Relaxed structures from a DFT study of Si on Sb's site in GaAlSb2 (P-4m2)

They can include metastable forms and reference structures, such as a clean host or a free molecule. Learned potentials proposed many of the starting structures, and made any amorphous part.

A periodic cell (Al12Ga12Sb23Si, charge -1), relaxed in r2SCAN+rVV10:
48
Lattice="-4.3383 -8.6766 -6.1288 4.3383 -8.6766 6.1288 -8.6766 4.3383 6.1288" pbc="T T T"
Al -6.341 -6.504 -3.184
Al -2.325 -6.513 -3.186
Al -2.179 -10.864 -3.051
Sb -2.178 -8.652 -1.57
Sb -6.495 -8.642 -1.565
Sb -6.5 -4.37 -1.566
Sb -2.174 -4.372 -1.569
Sb -2.12 -13.024 -1.493
Ga -8.658 -8.668 -0.018
Ga -4.334 -8.689 -0.018
Ga -0.019 -8.689 -0.015
Ga -8.668 -4.335 -0.024
Ga -4.338 -4.332 -0.026
Ga -0.016 -4.326 -0.01
Ga 0.005 -17.17 0.136
Ga 0.005 -13.197 0.145
Si 0.005 -15.187 1.532
Sb -4.33 -10.853 1.519
Sb 0.008 -10.879 1.501
Sb -8.681 -6.503 1.519
Sb -4.348 -6.511 1.509
Sb 0.007 -6.51 1.514
Sb -8.711 -2.179 1.528
Sb -4.337 -2.168 1.514
Sb 0.003 -2.133 1.499
Al -6.495 -10.847 3.08
Al -2.151 -10.847 3.065
Al 2.163 -10.832 3.082
Al -6.513 -6.525 3.076
Al -2.172 -6.507 3.056
Al 2.17 -6.505 3.08
Al -6.521 -2.168 3.053
Al -2.157 -2.163 3.063
Sb -6.543 -13.007 4.634
Sb -6.548 -8.687 4.633
Sb -2.165 -8.674 4.601
Sb 2.214 -8.666 4.635
Sb -6.507 -4.338 4.598
Sb -2.166 -4.339 4.599
Sb -6.507 0.002 4.597
Ga -4.348 -8.69 6.121
Ga 0.013 -8.658 6.127
Ga 0.016 -4.351 6.121
Ga -4.335 -4.343 6.136
Sb -4.33 -2.161 7.649
Sb -4.333 -6.518 7.657
Sb 0.035 -6.501 7.676
Al -2.155 -6.488 9.205

A periodic cell (Al24Ga24Sb47Si, charge -1), relaxed in r2SCAN+rVV10:
96
Lattice="8.6766 0 -12.2576 4.3383 13.0149 -6.1288 8.6766 4.3383 12.2576" pbc="T T T"
Al 10.86 10.853 -15.32
Sb 10.845 8.676 -13.783
Sb 10.857 13.047 -13.814
Sb 15.176 13.047 -13.817
Ga 13.015 8.669 -12.255
Ga 8.698 13.015 -12.271
Ga 13.018 13.012 -12.278
Ga 8.678 8.651 -12.244
Ga 8.677 0.199 -12.12
Ga 8.674 4.14 -12.118
Sb 8.677 6.455 -10.753
Si 8.675 2.17 -10.718
Sb 13.015 6.497 -10.735
Sb 8.673 10.842 -10.735
Sb 13.016 10.847 -10.74
Sb 17.359 15.188 -10.73
Al 6.672 2.17 -9.311
Al 10.681 2.166 -9.316
Al 6.524 6.503 -9.19
Al 10.834 6.498 -9.195
Al 10.846 10.846 -9.195
Al 15.185 10.846 -9.195
Al 6.505 10.868 -9.174
Sb 6.52 4.308 -7.687
Sb 10.835 4.302 -7.691
Sb 6.506 8.679 -7.653
Sb 10.846 8.673 -7.656
Sb 15.187 8.676 -7.65
Sb 6.466 13.029 -7.62
Sb 10.845 13.014 -7.649
Sb 15.187 13.015 -7.649
Ga 8.68 4.339 -6.151
Ga 4.361 4.339 -6.144
Ga 12.991 4.327 -6.149
Ga 4.34 8.704 -6.114
Ga 8.677 8.68 -6.127
Ga 13.014 8.67 -6.126
Ga 8.662 13.028 -6.135
Ga 13.016 13.009 -6.123
Ga 17.356 13.016 -6.118
Sb 4.338 2.17 -4.609
Sb 8.681 2.168 -4.616
Sb 4.334 6.51 -4.606
Sb 8.675 6.502 -4.611
Sb 13.013 6.494 -4.612
Sb 13.022 10.837 -4.596
Sb 17.355 10.843 -4.597
Sb 4.338 10.9 -4.624
Sb 8.672 10.853 -4.607
Sb 13.005 15.182 -4.601
Sb 17.355 15.192 -4.602
Al 6.513 2.168 -3.071
Al 10.845 2.171 -3.066
Al 6.506 6.504 -3.066
Al 10.844 6.506 -3.067
Al 10.842 10.843 -3.064
Al 6.494 10.854 -3.065
Al 15.182 15.184 -3.061
Al 2.177 2.169 -3.048
Al 2.168 6.485 -3.044
Al 15.173 6.504 -3.047
Al 15.192 10.825 -3.041
Sb 2.125 4.324 -1.488
Sb 6.502 4.335 -1.521
Sb 10.854 4.339 -1.519
Sb 15.227 4.349 -1.489
Sb 6.506 8.677 -1.527
Sb 10.855 8.674 -1.519
Sb 15.225 8.661 -1.491
Sb 10.845 13.015 -1.522
Sb 15.184 13.012 -1.519
Ga 4.321 4.319 -0.004
Ga 8.678 4.335 -0.002
Ga 13.034 4.354 -0.001
Ga 8.678 8.674 -0.003
Ga 13.033 8.663 -0.001
Ga 8.659 13.028 -0.018
Ga 13.014 13.012 0.008
Sb 4.298 2.165 1.54
Sb 8.687 6.505 1.525
Sb 13.055 6.509 1.544
Sb 13.021 10.839 1.526
Sb 8.675 10.854 1.512
Sb 13.015 15.184 1.53
Al 6.483 2.168 3.06
Al 6.51 6.505 3.063
Al 10.868 6.509 3.062
Al 10.846 10.852 3.061
Al 10.851 15.205 3.084
Sb 6.506 4.336 4.608
Sb 10.848 4.341 4.61
Sb 10.849 8.679 4.607
Sb 10.846 13.02 4.609
Ga 8.676 4.341 6.137
Ga 8.68 8.67 6.138
Sb 8.675 6.505 7.668

A periodic cell (Al12Ga12Sb23Si, charge -1), relaxed in HSE06:
48
Lattice="-4.3383 -8.6766 -6.1288 4.3383 -8.6766 6.1288 -8.6766 4.3383 6.1288" pbc="T T T"
Al -6.339 -6.503 -3.183
Al -2.326 -6.514 -3.189
Al -2.176 -10.864 -3.05
Sb -2.177 -8.651 -1.576
Sb -6.499 -8.644 -1.571
Sb -6.499 -4.368 -1.572
Sb -2.177 -4.374 -1.576
Sb -2.123 -13.026 -1.5
Ga -8.659 -8.67 -0.014
Ga -4.336 -8.686 -0.021
Ga -0.02 -8.691 -0.01
Ga -8.67 -4.333 -0.026
Ga -4.339 -4.334 -0.021
Ga -0.018 -4.323 -0.012
Ga 0.005 -17.172 0.14
Ga 0.003 -13.194 0.143
Si 0.004 -15.185 1.536
Sb 0.011 -10.881 1.51
Sb -4.331 -10.85 1.523
Sb -8.681 -6.501 1.523
Sb -4.345 -6.513 1.518
Sb 0.006 -6.507 1.518
Sb -8.708 -2.181 1.536
Sb -4.338 -2.165 1.518
Sb 0.006 -2.136 1.507
Al -6.492 -10.847 3.081
Al -2.151 -10.848 3.062
Al 2.166 -10.832 3.083
Al -6.513 -6.525 3.073
Al -2.17 -6.507 3.057
Al 2.17 -6.506 3.078
Al -6.519 -2.168 3.054
Al -2.157 -2.163 3.061
Sb -6.546 -13.009 4.627
Sb -6.547 -8.686 4.627
Sb -2.169 -8.675 4.594
Sb 2.216 -8.664 4.629
Sb -6.51 -4.34 4.591
Sb -2.164 -4.338 4.594
Sb -6.506 0.003 4.591
Ga -4.348 -8.692 6.125
Ga 0.011 -8.655 6.125
Ga 0.016 -4.353 6.125
Ga -4.337 -4.34 6.134
Sb -4.333 -6.516 7.661
Sb 0.038 -6.503 7.684
Sb -4.327 -2.164 7.658
Al -2.156 -6.488 9.202

A periodic cell (Al12Ga12Sb23Si, net moment 1 μB), relaxed in HSE06:
48
Lattice="-4.3383 -8.6766 -6.1288 4.3383 -8.6766 6.1288 -8.6766 4.3383 6.1288" pbc="T T T"
Al -6.342 -6.504 -3.186
Al -2.322 -6.51 -3.193
Al -2.178 -10.862 -3.057
Sb -6.5 -8.646 -1.565
Sb -2.174 -8.648 -1.567
Sb -6.501 -4.369 -1.562
Sb -2.177 -4.373 -1.564
Sb -2.124 -13.026 -1.491
Ga -8.659 -8.67 -0.02
Ga -4.335 -8.687 -0.028
Ga -0.014 -8.692 -0.02
Ga -8.671 -4.331 -0.032
Ga -4.34 -4.335 -0.026
Ga -0.016 -4.324 -0.02
Ga 0.006 -17.168 0.133
Ga 0.005 -13.199 0.133
Si 0.004 -15.184 1.549
Sb -4.331 -10.851 1.527
Sb 0.014 -10.883 1.514
Sb -8.685 -6.501 1.529
Sb -4.347 -6.515 1.524
Sb 0.005 -6.508 1.522
Sb -8.708 -2.18 1.545
Sb -4.339 -2.164 1.522
Sb 0.005 -2.134 1.512
Al -2.17 -6.508 3.048
Al -6.518 -2.167 3.047
Al -6.491 -10.848 3.073
Al -2.149 -10.85 3.053
Al 2.167 -10.83 3.078
Al -6.516 -6.528 3.066
Al 2.17 -6.504 3.069
Al -2.159 -2.165 3.052
Sb -6.548 -13.009 4.636
Sb -6.547 -8.688 4.635
Sb -2.17 -8.676 4.6
Sb 2.216 -8.662 4.639
Sb -6.508 -4.341 4.596
Sb -2.164 -4.339 4.6
Sb -6.507 0.004 4.599
Ga -4.347 -8.692 6.118
Ga 0.011 -8.653 6.117
Ga 0.016 -4.356 6.118
Ga -4.336 -4.339 6.128
Sb -4.335 -6.516 7.668
Sb 0.038 -6.504 7.692
Sb -4.327 -2.163 7.664
Al -2.157 -6.488 9.195

A periodic cell (Al12Ga12Sb23Si, charge -1), relaxed in DD-RSH-CAM:
48
Lattice="-4.3383 -8.6766 -6.1288 4.3383 -8.6766 6.1288 -8.6766 4.3383 6.1288" pbc="T T T"
Al -6.339 -6.503 -3.183
Al -2.326 -6.514 -3.188
Al -2.177 -10.864 -3.05
Sb -2.176 -8.651 -1.584
Sb -6.498 -8.644 -1.58
Sb -6.499 -4.368 -1.58
Sb -2.177 -4.374 -1.585
Sb -2.123 -13.026 -1.509
Ga -8.659 -8.67 -0.014
Ga -4.336 -8.686 -0.02
Ga -0.02 -8.691 -0.011
Ga -8.669 -4.333 -0.026
Ga -4.339 -4.334 -0.022
Ga -0.017 -4.324 -0.012
Ga 0.005 -17.172 0.14
Ga 0.003 -13.194 0.143
Si 0.004 -15.185 1.545
Sb -4.331 -10.85 1.532
Sb 0.011 -10.881 1.518
Sb -8.682 -6.501 1.532
Sb -4.346 -6.513 1.526
Sb 0.006 -6.507 1.527
Sb -8.708 -2.181 1.545
Sb -4.338 -2.165 1.527
Sb 0.005 -2.136 1.516
Al -6.493 -10.847 3.081
Al -2.151 -10.848 3.062
Al 2.165 -10.831 3.083
Al -6.514 -6.525 3.073
Al -2.17 -6.507 3.057
Al 2.17 -6.506 3.078
Al -6.519 -2.168 3.054
Al -2.157 -2.163 3.061
Sb -6.546 -13.009 4.619
Sb -6.547 -8.686 4.619
Sb -2.168 -8.675 4.585
Sb 2.216 -8.664 4.62
Sb -6.51 -4.34 4.583
Sb -2.164 -4.338 4.585
Sb -6.506 0.003 4.582
Ga -4.348 -8.692 6.125
Ga 0.011 -8.656 6.125
Ga 0.016 -4.353 6.125
Ga -4.337 -4.34 6.134
Sb -4.333 -6.516 7.67
Sb 0.038 -6.503 7.693
Sb -4.327 -2.163 7.667
Al -2.156 -6.488 9.202

A periodic cell (Al12Ga12Sb23Si, net moment 1 μB), relaxed in DD-RSH-CAM:
48
Lattice="-4.3383 -8.6766 -6.1288 4.3383 -8.6766 6.1288 -8.6766 4.3383 6.1288" pbc="T T T"
Al -6.342 -6.504 -3.186
Al -2.322 -6.51 -3.193
Al -2.178 -10.862 -3.057
Sb -6.499 -8.645 -1.574
Sb -2.174 -8.648 -1.575
Sb -6.501 -4.369 -1.571
Sb -2.176 -4.372 -1.573
Sb -2.123 -13.026 -1.5
Ga -8.659 -8.67 -0.02
Ga -4.335 -8.687 -0.028
Ga -0.014 -8.692 -0.021
Ga -8.671 -4.332 -0.032
Ga -4.339 -4.335 -0.026
Ga -0.015 -4.324 -0.02
Ga 0.006 -17.168 0.133
Ga 0.006 -13.199 0.133
Sb -4.331 -10.851 1.536
Sb 0.013 -10.883 1.523
Sb -8.685 -6.501 1.538
Sb -4.348 -6.515 1.533
Sb 0.005 -6.508 1.531
Sb -4.339 -2.164 1.531
Sb 0.004 -2.134 1.521
Si 0.003 -15.184 1.558
Sb -8.709 -2.18 1.553
Al -2.171 -6.508 3.048
Al -6.518 -2.167 3.047
Al -6.492 -10.848 3.073
Al -2.149 -10.85 3.053
Al 2.166 -10.829 3.078
Al -6.516 -6.528 3.066
Al 2.17 -6.505 3.069
Al -2.159 -2.164 3.053
Sb -6.548 -13.009 4.627
Sb -6.547 -8.688 4.626
Sb -2.169 -8.676 4.591
Sb 2.216 -8.662 4.63
Sb -6.507 -4.341 4.587
Sb -2.164 -4.339 4.591
Sb -6.507 0.004 4.59
Ga -4.347 -8.692 6.117
Ga 0.011 -8.654 6.117
Ga 0.016 -4.356 6.118
Ga -4.336 -4.34 6.128
Sb -4.335 -6.516 7.676
Sb 0.037 -6.504 7.701
Sb -4.328 -2.163 7.672
Al -2.157 -6.488 9.195
